Computed values

We ran r2SCAN on La2SnO5(013) (Pnma) and found that its ionization potential (IP) is 5.39 eV.
When the (11-22) surface of BaSnGe3O9 (P-6c2) is calculated with r2SCAN, the ionization potential (IP) is 6.65 eV.
We ran r2SCAN on hexagonal YGaO3(11-20) (P63cm) and found that its ionization potential (IP) is 6.08 eV.
We ran r2SCAN+rVV10 on the (001) surface of Hg3BeSe4 (I-42m) and found that its ionization potential (IP) is 5.53 eV.
We ran r2SCAN on the (100) surface of Cu2MgSiSe2S2 (C2) and found that its ionization potential (IP) is 5.05 eV.
When Ba2HfO4(001) (I4/mmm) is calculated with r2SCAN, the ionization potential (IP) is 3.82 eV.
We ran r2SCAN on KMg2Al3Si2O10F2(001) (C2) and found that its ionization potential (IP) is 5.97 eV.
When K4RuO5(001) (C2) is calculated with r2SCAN, the ionization potential (IP) is 1.92 eV.
When SiSe(010) (Cmcm) is calculated with r2SCAN+D4, the ionization potential (IP) is 4.59 eV.
When rosiaite-type CaSb2O6(0001) is calculated with r2SCAN, the ionization potential (IP) is 5.69 eV.
We ran r2SCAN on ZnAl4As4Se(11-20) (R3m) and found that its ionization potential (IP) is 5.61 eV.
We ran r2SCAN on ZnAlPS(11-20) (R3m) and found that its ionization potential (IP) is 6.07 eV.
We ran r2SCAN on RaTi2O5(001) (Pnma) and found that its ionization potential (IP) is 5.88 eV.
When the (110) surface of CuInTe2 (I-42d) is calculated with r2SCAN, the ionization potential (IP) is 4.83 eV.
We ran r2SCAN+rVV10 on CaLaGa3OS6(10-2) (P21) and found that its ionization potential (IP) is 5.34 eV.
When ZnBe2S3(010) (Cc) is calculated with r2SCAN, the ionization potential (IP) is 6.51 eV.
We ran r2SCAN on cubic BP(110) and found that its ionization potential (IP) is 5.68 eV.
When the (0001) surface of Rb3Ag3P2 (R-3m) is calculated with r2SCAN+rVV10, the ionization potential (IP) is 2.28 eV.
When AgMgInSe3(010) (Cm) is calculated with r2SCAN+rVV10, the ionization potential (IP) is 5.75 eV.
When BaAu2SiSe4(010) (I222) is calculated with r2SCAN, the ionization potential (IP) is 5.67 eV.
We ran r2SCAN on K3AuTe(121) (Pnma) and found that its ionization potential (IP) is 3.54 eV.
We ran r2SCAN+rVV10 on the (0001) surface of InSiSe3 (P-31m) and found that its ionization potential (IP) is 6.16 eV.
When Ag2SiO3(011) (P212121) is calculated with r2SCAN, the ionization potential (IP) is 5.50 eV.
We ran r2SCAN+rVV10 on the (011) surface of HoSeF (Pnma) (remark: 4f levels left out) and found that its ionization potential (IP) is 6.03 eV.